Simulation summary

compound & symmetry & method & calculated VBM–CBM gap [eV] \\
\hline
SiGeC2 & Cm & GFN1-xTB (tight binding) & 2.84 \\